When MnFe4B2P [No. 140] is calculated with r²SCAN, the CIE L* is 78, the a* coordinate in CIELAB color space is 0.00, the colour coordinate b* is 5 and the CIELAB chroma C* is 5.